* a-Al₂O₃–MgPt interface: DFT (r2SCAN) (remark: a learned potential made the glass; this method failed a lab check: effective work function on HfO₂) WF_eff 3.790 eV
* single-layer tungsten disulfide with an a-Lu₀.₈Hf₀.₂O₁.₆ overlayer: DFT (r2SCAN) (remark: a learned potential made the glass; this method failed its lab check) density of the insulating layer 9.292 g/cc, ε_inf (insulator) 3.752
* palladium monotelluride/4H-SiC(000-1) contact: DFT (r2SCAN) interface energy 1.20 J m-2
* P3121 GaPO4(0001) on P-3m1 CaMg2Sb2(0001): r2SCAN+rVV10 W_sep 2.30 J m-2, minimum interfacial distance 1.94 angstrom, interface dipole 1.82 eV
* rhodium(111)/tungsten trioxide (−101) (monoclinic tungsten trioxide type): r2SCAN+rVV10 with HSE06 band edges E_c − E_F at the interface 0.06 eV
* Re(0001) on MgTiO3(0001) (ilmenite structure): r2SCAN+rVV10 interlayer distance at the interface 2.30 angstrom
* Ge in place of Si at the interface of ZrSi(001) on Si(111), 1.95×10¹⁴ per cm²: DFT (r2SCAN) (remark: the contact is strongly strained; an idealized interface; this method failed its lab check) ΔE vs. main interface site (Si site, Si interior) 0.13 eV, energy for Si-site substitution in the sixth atomic plane of Si with respect to the main interfacial site 0.13 eV, substitutional impurity energy in the third atomic plane of silicon, referenced to the principal interface site 0.13 eV, relative energy when substituting for Si in the first Si atomic layer (main interface site = 0) 0.00 eV, impurity energy on the Si sublattice in the first atomic plane of ZrSi, referenced to the principal interfacial site 0.09 eV, substitutional impurity energy on the silicon site in the bulk region of ZrSi, referenced to the principal interface site 0.38 eV
* cubic zinc selenide (100) with a tetragonal BaCu₂O₂(001) overlayer: r2SCAN+rVV10 W_sep 1.28 J m-2, minimum interfacial distance 1.91 angstrom, interface dipole -2.04 eV
* Mg on AlN(000-1): r2SCAN with HSE06 band edges (remark: this method failed its lab check) E_c − E_F at the interface 1.34 eV, E_F − E_v at the interface 4.27 eV; vs measured: Mg on AlN: Schottky barrier for electrons = 1.64 eV (film, counter-electrode)
* RhSn2 on Ge(110): r2SCAN with HSE06 band edges (remark: this method failed its lab check) E_c − E_F at the interface 0.55 eV, E_F − E_v at the interface 0.10 eV
* C2/c MgGeO3(11-1) on R-3m YOF(0001): r2SCAN+rVV10 with HSE06 band edges valence band offset ΔE_v (positive if lower in the substrate) -0.54 eV, conduction band offset ΔE_c (positive if lower in the substrate) -2.62 eV
* sodium/4H-SiC(0001) contact: DFT (r2SCAN) interface energy 1.96 J m-2
* cubic ZrRh₃(111) with a cubic scandium trialuminide (111) overlayer: r2SCAN+rVV10 W_sep 4.65 J m-2, minimum interfacial distance 2.62 angstrom, Φ(film) − Φ(substrate) -0.09 eV
* titanium digermanide/AlGaSb₂(001) contact: r2SCAN with HSE06 band edges (remark: this method failed a lab check: a barrier's change between two contacts on one III–V crystal; this method failed a lab check: a barrier's change between two nitrides or other such compounds on Si or Ge) E_c − E_F at the interface 0.43 eV, E_F − E_v at the interface 0.41 eV
* a-ZrO₂–Fe₃Cr interface: r2SCAN with HSE06 band edges (remark: a learned potential made the glass; doubtful) E_F − E_v at the interface 3.75 eV
* WGe2 on AlN(10-10): r2SCAN with HSE06 band edges (remark: this method failed its lab check) E_c − E_F at the interface 2.27 eV, E_F − E_v at the interface 3.34 eV